DFT results

SiOCH, modeled as methylated amorphous SiO2 with 2.8 Si-CH3 and 1.4 OH per nm², reaction O-H* + RuCpEt(CO)2 → O-Ru(C5H5)(CO)2* + C2H6 (RuCpEt(CO)2 = dicarbonyl(cyclopentadienyl)(ethyl)ruthenium) at a full inhibitor layer of bis(dimethylamino)dimethylsilane (bound by SiMe2(NMe2)2 + H* → SiC4H12N* + C2H7N; 0.7 per nm²), 1.45 nm² cell, gas at 10 Pa
functional: transition-state theory on HSE06-D3(BJ)//r2SCAN+rVV10
remark: not checked against measurements; an unconfirmed saddle; one patch of a glass that a learned potential made; the separated products may be too high; the slab may have a lower form; with estimated vibrations
log10 of the net turnover frequency in s⁻¹ at 150 °C, neglecting competing reactions: -20.8
log10 of the net turnover frequency in s⁻¹ at 250 °C, neglecting competing reactions: -17.1
log10 of the net turnover frequency in s⁻¹ at 350 °C, neglecting competing reactions: -14.5

dissociative splitting of Si2(ads) to 2 Si(ads) over Al-terminated Al3Ti (110)
functional: harmonic transition-state theory on RPBE//rev-vdW-DF2
log10 of the forward rate coefficient in s⁻¹ at 200 °C: 10.2
log10 of the forward rate coefficient in s⁻¹ at 300 °C: 10.7
log10 of the forward rate coefficient in s⁻¹ at 400 °C: 11.0
lg(k_rev/s⁻¹) at 300 °C, site-normalised, unit coverages: 7.9

non-crystalline In–Ga–Zn oxide with [In]:[Ga]:[Zn] = 1:1:4, Ga atom (bonded to 5 O; 3.72 Å from the defect) at an O vacancy (charge +2; the missing O was bonded to 1 In and 3 Zn; nearest metals Zn at 2.0 Å, Zn at 2.3 Å, In at 2.4 Å, Zn at 2.6 Å and Zn at 3.3 Å)
functional: r2SCAN meta-GGA
remark: such values missed their lab check; a learned potential made the glass
⁷¹Ga NMR quadrupolar coupling parameter C_Q: -12.9 MHz
quadrupolar asymmetry: 0.72

GaInO4Zn (R3m, #160), Na_Ga
functional: r2SCAN with HSE06 band edges
remark: a further charge may be stable
highest thermodynamically stable charge state: 0.00 e
lowest stable charge state: -2 e